When Sr2AlO3H [I4mm] (at 6 GPa) is calculated with PBEsol, the volume is 12.1 Å³ per atom.
When CdAg<sub>2</sub>GeTe<sub>2</sub>Se<sub>2</sub> [C2] (+1.5% biaxial strain in the (100) plane) is calculated with PET-OMAD-S (machine-learned potential), the volume is 28.6 Å³ per atom.
We ran PBEsol on PtTa<sub>7</sub> [I4/mmm] (-1.5% uniaxial strain along [100]) and found that its volume is 17.1 Å³ per atom.
We ran PBEsol on ZnLaAsO [R-3m] and found that its volume is 18.9 Å³ per atom.
When GePtO<sub>4</sub> [P2/m] is calculated with AM05, the volume is 10.2 Å³ per atom.
When half-Heusler TiIrAs [F-43m] (at 8 GPa) is calculated with HSE06, the volume is 16.3 Å³ per atom.
We ran PET-OMat-S (machine-learned potential) on InK<sub>2</sub>CsCl<sub>6</sub> [R3] and found that its volume is 36.0 Å³ per atom.
When CaMg6Y [P4/mmm] is calculated with r2SCAN+SOC, the volume is 26.2 Å³ per atom.
We ran MS1 on Cr<sub>4</sub>NbTi [F-43m] and found that its volume is 13.3 Å³ per atom.
When Pd<sub>8</sub>Nb<sub>3</sub>Ta [C2/m] is calculated with r2SCAN, the volume is 15.6 Å³ per atom.
When Sc<sub>2</sub>Mg<sub>3</sub> [R-3m] is calculated with TM, the volume is 23.2 Å³ per atom.
When Ir2RhAl3 [Cmmm] (-2% biaxial strain in the (001) plane) is calculated with r2SCAN, the volume is 13.2 Å³ per atom.